When a shorted capacitor of polar (Pca21) Hf0.5Zr0.5O2 (001) between N-ended ZrN(111) electrodes (8 cation planes thick, ordered alloy, rock-salt ZrN strained to fit the film, abrupt single-domain model, polarization counted from cubic fluorite, at the interface that the polarization points away from) is calculated with r²SCAN+rVV10 (remark: not checked against measurements; the electrode is strained by up to 6.7%; an electrode reconstructed; the film reconstructed here), the Zr(film)–N(electrode) contacts per unit interface area is 1.3 per nm², the min. contact length (film Zr to electrode N) is 2.00 angstrom, the average length of interfacial contacts between Zr atoms of the film and N atoms of the electrode is 2.00 angstrom, the O(film)–Zr(electrode) contacts per unit interface area is 15.1 per nm², the min. contact length (film O to electrode Zr) is 2.08 angstrom and the average length of interfacial contacts between O atoms of the film and Zr atoms of the electrode is 2.37 angstrom.